{"formula": "Zn3Ni2Ge", "sg": "Fd-3m, No. 227", "case": "DFT-r2SCAN optimised crystal structure", "xc": "LAK", "product of bulk resistivity and electron mean free path, ρ₀λ, for constant mean free path [×10⁻¹⁶ Ω m²]": 13.4}
{"formula": "Sn2Au", "sg": "Pbca, No. 61", "case": "relaxed using the r2SCAN functional, a the shortest axis and c the longest", "xc": "HSE06", "ρ₀λ product along a (constant mean free path approximation) [×10⁻¹⁶ Ω m²]": 23.3, "(ρ₀λ)_b, constant mean free path [×10⁻¹⁶ Ω m²]": 24.3, "product of bulk resistivity and electron mean free path for current along c, with constant mean free path [×10⁻¹⁶ Ω m²]": 35.7, "resistivity times electron mean free path (same λ for all states, from the directional mean of the conductivity) [×10⁻¹⁶ Ω m²]": 26.8}
{"formula": "La5B2N6", "sg": "C2/m, No. 12", "case": "r²SCAN geometry, b < c < a setting", "xc": "PBEsol", "resistivity times electron mean free path (same λ for all states, from the directional mean of the conductivity) [×10⁻¹⁶ Ω m²]": 59.0}
{"formula": "NiSbS", "sg": "P213", "case": "r2SCAN structure", "xc": "LAK", "product of bulk resistivity and electron mean free path, ρ₀λ, for constant mean free path [×10⁻¹⁶ Ω m²]": 30.9}
{"formula": "Ga3Hf2", "sg": "Fdd2, No. 43", "case": "r2SCAN-relaxed structure, c < a < b", "xc": "r2SCAN", "ρ₀λ product along a (constant mean free path approximation) [×10⁻¹⁶ Ω m²]": 22.4, "(ρ₀λ)_b, constant mean free path [×10⁻¹⁶ Ω m²]": 25.2, "product of bulk resistivity and electron mean free path for current along c, with constant mean free path [×10⁻¹⁶ Ω m²]": 13.3, "resistivity times electron mean free path (same λ for all states, from the directional mean of the conductivity) [×10⁻¹⁶ Ω m²]": 18.8}
{"formula": "CrB-type AlHf", "sg": "Cmcm, No. 63", "case": "r2SCAN cell and atomic positions, with b > c > a", "xc": "PBEsol", "ρ₀λ product along a (constant mean free path approximation) [×10⁻¹⁶ Ω m²]": 7.09, "(ρ₀λ)_b, constant mean free path [×10⁻¹⁶ Ω m²]": 21.6, "product of bulk resistivity and electron mean free path for current along c, with constant mean free path [×10⁻¹⁶ Ω m²]": 20.2, "resistivity times electron mean free path (same λ for all states, from the directional mean of the conductivity) [×10⁻¹⁶ Ω m²]": 12.7}
{"formula": "LuCu2Si2", "sg": "I4/mmm", "case": "r2SCAN structure", "xc": "r2SCAN+SOC", "ρ₀λ product along a (constant mean free path approximation) [×10⁻¹⁶ Ω m²]": 18.1, "product of bulk resistivity and electron mean free path for current along c, with constant mean free path [×10⁻¹⁶ Ω m²]": 18.2, "resistivity times electron mean free path (same λ for all states, from the directional mean of the conductivity) [×10⁻¹⁶ Ω m²]": 18.1}
{"formula": "Pd2B", "sg": "Pnnm", "xc": "r2SCAN", "remark": "not checked against measurements", "ρ₀λ product along a (constant mean free path approximation) [×10⁻¹⁶ Ω m²]": 12.9, "(ρ₀λ)_b, constant mean free path [×10⁻¹⁶ Ω m²]": 7.73, "product of bulk resistivity and electron mean free path for current along c, with constant mean free path [×10⁻¹⁶ Ω m²]": 22.5, "ρλ averaged over directions at constant λ [×10⁻¹⁶ Ω m²]": 11.9}
{"formula": "ZnBaGe", "sg": "P6_3/mmc, No. 194", "case": "DFT-r2SCAN optimised crystal structure", "xc": "HSE06", "ρ₀λ product along a (constant mean free path approximation) [×10⁻¹⁶ Ω m²]": 79.8, "product of bulk resistivity and electron mean free path for current along c, with constant mean free path [×10⁻¹⁶ Ω m²]": 181, "resistivity times electron mean free path (same λ for all states, from the directional mean of the conductivity) [×10⁻¹⁶ Ω m²]": 98.2}
{"formula": "L21 InCu2Sc", "case": "DFT-r2SCAN optimised crystal structure", "xc": "r2SCAN+SOC", "product of bulk resistivity and electron mean free path, ρ₀λ, for constant mean free path [×10⁻¹⁶ Ω m²]": 13.6}
{"formula": "LaRh2B2C", "sg": "I4/mmm", "case": "r2SCAN structure", "xc": "LAK", "ρ₀λ product along a (constant mean free path approximation) [×10⁻¹⁶ Ω m²]": 12.8, "product of bulk resistivity and electron mean free path for current along c, with constant mean free path [×10⁻¹⁶ Ω m²]": 22.3, "resistivity times electron mean free path (same λ for all states, from the directional mean of the conductivity) [×10⁻¹⁶ Ω m²]": 14.9}
{"formula": "TaInSe2", "sg": "P-6m2, No. 187", "case": "DFT-r2SCAN optimised crystal structure", "xc": "LAK", "remark": "the lattice has imaginary phonons at 295 K in one or more functionals", "ρ₀λ product along a (constant mean free path approximation) [×10⁻¹⁶ Ω m²]": 18.4, "product of bulk resistivity and electron mean free path for current along c, with constant mean free path [×10⁻¹⁶ Ω m²]": 36.1, "resistivity times electron mean free path (same λ for all states, from the directional mean of the conductivity) [×10⁻¹⁶ Ω m²]": 22.0}
{"formula": "eta2-AlCu", "sg": "C2/m, No. 12", "case": "r²SCAN geometry, b < c < a setting", "xc": "HSE06", "resistivity times electron mean free path (same λ for all states, from the directional mean of the conductivity) [×10⁻¹⁶ Ω m²]": 12.2}
{"formula": "Ni2LaAsN", "sg": "Cmcm, No. 63", "case": "r2SCAN cell and atomic positions, with b > c > a", "xc": "HSE06", "ρ₀λ product along a (constant mean free path approximation) [×10⁻¹⁶ Ω m²]": 13.4, "(ρ₀λ)_b, constant mean free path [×10⁻¹⁶ Ω m²]": 29.6, "product of bulk resistivity and electron mean free path for current along c, with constant mean free path [×10⁻¹⁶ Ω m²]": 13.1, "resistivity times electron mean free path (same λ for all states, from the directional mean of the conductivity) [×10⁻¹⁶ Ω m²]": 16.2}
{"formula": "Li2MgTl", "sg": "Fm-3m", "case": "r2SCAN structure", "xc": "LAK", "product of bulk resistivity and electron mean free path, ρ₀λ, for constant mean free path [×10⁻¹⁶ Ω m²]": 11.4}
{"formula": "SnNi2Li", "sg": "Fm-3m, No. 225", "xc": "HSE06", "remark": "not checked against measurements; the lattice has imaginary phonons at 295 K in one or more functionals; this method has a lower state, which isn't used", "product of bulk resistivity and electron mean free path, ρ₀λ, for constant mean free path [×10⁻¹⁶ Ω m²]": 7.35}
{"formula": "Pt3Sb", "sg": "I4/mmm, No. 139", "case": "DFT-r2SCAN optimised crystal structure", "xc": "r2SCAN+SOC", "ρ₀λ product along a (constant mean free path approximation) [×10⁻¹⁶ Ω m²]": 44.3, "product of bulk resistivity and electron mean free path for current along c, with constant mean free path [×10⁻¹⁶ Ω m²]": 155, "resistivity times electron mean free path (same λ for all states, from the directional mean of the conductivity) [×10⁻¹⁶ Ω m²]": 58.1}
{"formula": "Au2YSi2", "sg": "I4/mmm, No. 139", "case": "DFT-r2SCAN optimised crystal structure", "xc": "PBEsol", "ρ₀λ product along a (constant mean free path approximation) [×10⁻¹⁶ Ω m²]": 17.7, "product of bulk resistivity and electron mean free path for current along c, with constant mean free path [×10⁻¹⁶ Ω m²]": 14.9, "resistivity times electron mean free path (same λ for all states, from the directional mean of the conductivity) [×10⁻¹⁶ Ω m²]": 16.7}
{"formula": "L10 AuCu", "sg": "P4/mmm, No. 123", "case": "DFT-r2SCAN optimised crystal structure", "xc": "r2SCAN", "remark": "the lattice has imaginary phonons at 295 K in one or more functionals", "ρ₀λ product along a (constant mean free path approximation) [×10⁻¹⁶ Ω m²]": 7.57, "product of bulk resistivity and electron mean free path for current along c, with constant mean free path [×10⁻¹⁶ Ω m²]": 8.89, "resistivity times electron mean free path (same λ for all states, from the directional mean of the conductivity) [×10⁻¹⁶ Ω m²]": 7.96}
{"formula": "purple plague (AuAl2)", "xc": "HSE06", "remark": "not checked against measurements", "product of bulk resistivity and electron mean free path, ρ₀λ, for constant mean free path [×10⁻¹⁶ Ω m²]": 10.1}
{"formula": "PdSrAs", "sg": "P6_3/mmc, No. 194", "case": "DFT-r2SCAN optimised crystal structure", "xc": "HSE06", "ρ₀λ product along a (constant mean free path approximation) [×10⁻¹⁶ Ω m²]": 12.9, "product of bulk resistivity and electron mean free path for current along c, with constant mean free path [×10⁻¹⁶ Ω m²]": 749, "resistivity times electron mean free path (same λ for all states, from the directional mean of the conductivity) [×10⁻¹⁶ Ω m²]": 19.3}
{"formula": "Rh2B", "sg": "Pnma, No. 62", "case": "DFT-r2SCAN optimised structure, b0 < a0 < c0", "xc": "LAK", "ρ₀λ product along a (constant mean free path approximation) [×10⁻¹⁶ Ω m²]": 11.5, "(ρ₀λ)_b, constant mean free path [×10⁻¹⁶ Ω m²]": 10.3, "product of bulk resistivity and electron mean free path for current along c, with constant mean free path [×10⁻¹⁶ Ω m²]": 16.6, "resistivity times electron mean free path (same λ for all states, from the directional mean of the conductivity) [×10⁻¹⁶ Ω m²]": 12.3}
{"formula": "Rh2CaB2", "sg": "Fddd, No. 70", "case": "relaxed using the r2SCAN functional, a the shortest axis and c the longest", "xc": "PBEsol", "ρ₀λ product along a (constant mean free path approximation) [×10⁻¹⁶ Ω m²]": 34.0, "(ρ₀λ)_b, constant mean free path [×10⁻¹⁶ Ω m²]": 32.2, "product of bulk resistivity and electron mean free path for current along c, with constant mean free path [×10⁻¹⁶ Ω m²]": 61.0, "resistivity times electron mean free path (same λ for all states, from the directional mean of the conductivity) [×10⁻¹⁶ Ω m²]": 39.0}
{"formula": "Nb2AlC MAX phase", "sg": "P63/mmc", "xc": "RPBE", "remark": "not checked against measurements", "ρ₀λ product along a (constant mean free path approximation) [×10⁻¹⁶ Ω m²]": 10.3, "product of bulk resistivity and electron mean free path for current along c, with constant mean free path [×10⁻¹⁶ Ω m²]": 37.3, "ρλ averaged over directions at constant λ [×10⁻¹⁶ Ω m²]": 13.6}